First-principles data

Compound	Symmetry	Case	Theory	Remark	Result
NaBiTi2O6 (NBT)	R3	-2.4% biaxial strain parallel to (0001)	DFT-LDA	-	hole mass (harmonic mean over directions) 2.246 m_e
C2H6Zn	P21/c	under 4 GPa	r2SCAN+D3(BJ)	doubtful	hole mass (harmonic mean over directions) 1.572 m_e
Li2Si3O7 (lithium trisilicate)	Pbcm	-1.6% uniaxial deformation along [100]	GGA-PBEsol	doubtful	hole mass (harmonic mean over directions) 4.810 m_e
NaHg2GaS4	I-42m	-	GGA-PBEsol	-	hole mass (harmonic mean over directions) 0.337 m_e; shear modulus (Hill average) 13.96 GPa; Young's modulus (Hill average) 38.29 GPa; elastic constant C11 70.48 GPa; elastic constant C12 47.43 GPa
Rb2CsNbO4	Aem2	-	GGA-PBEsol	doubtful	hole mass (harmonic mean over directions) 2.951 m_e
Li2ScGaSe2Te2	P1	-	r²SCAN	-	hole mass (harmonic mean over directions) 0.684 m_e
ordered Mg0.5Hg0.25Zn0.25S	Cm	-	GLLB-SC	-	hole mass (harmonic mean over directions) 0.495 m_e
TlCuSe	P4/nmm	-	BEEF-vdW	-	hole mass (harmonic mean over directions) 0.571 m_e
arsenopyrite-type iridium dinitride	-	-2.25% biaxial strain parallel to (100)	HSE	doubtful	hole mass (harmonic mean over directions) 0.378 m_e
Sr3TaN3	Cmcm	-	vdW-DF2	doubtful	hole mass (harmonic mean over directions) 1.296 m_e
C7H4NiO2S7	C2/c	under 4 GPa	optB88-vdW+U	doubtful: the gap is so narrow that the bands may be inverted	hole mass (harmonic mean over directions) 3.085 m_e
Pb2CdBeS4	P3m1	lattice fixed to that of Pb2CdBeSe4	r²SCAN	-	hole mass (harmonic mean over directions) 1.951 m_e
Ga2AlB2As5	Cm	-1% biaxial strain in the (010) plane	AK13	-	hole mass (harmonic mean over directions) 0.244 m_e
CsKLaBiTe4	P2/m	-	r2SCAN+D3(BJ)	-	hole mass (harmonic mean over directions) 0.585 m_e
ScSeCl	Pmmn	-	r²SCAN	-	hole mass (harmonic mean over directions) 0.569 m_e
C10H4F3NO2S	P21/c	under 2 GPa	DFT-LDA	doubtful	hole mass (harmonic mean over directions) 4.791 m_e
Al3B4N7	R3m	+1% uniaxial deformation along [11-20]	r²SCAN	-	hole mass (harmonic mean over directions) 0.864 m_e; energy relative to the unstrained cell 0.893 meV/atom; uniaxial stress, positive in tension 3.910 GPa
KRb3Li4Te4	I4mm	-0.5% biaxial strain in the (001) plane	HSE	doubtful	hole mass (harmonic mean over directions) 0.780 m_e
titanite-type CaGe2O5	C2/c	-	AM05	-	hole mass (harmonic mean over directions) 2.551 m_e
HfO2 (hafnium dioxide)	Pbcn	-0.75% uniaxial deformation along [001]	r²SCAN	doubtful	hole mass (harmonic mean over directions) 2.862 m_e
MgTiN2	R-3m	-	r2SCAN+D3(BJ)	-	hole mass (harmonic mean over directions) 0.403 m_e
α-tellurium(IV) oxide	-	-	r²SCAN	doubtful: two programs disagree under PBEsol	hole mass (harmonic mean over directions) 2.353 m_e
Cu2ZnSiS2Se2	P1	-	GGA-PBEsol	-	hole mass (harmonic mean over directions) 0.426 m_e
Kr	Fm-3m	at 4 GPa	MS1	doubtful	hole mass (harmonic mean over directions) 1.270 m_e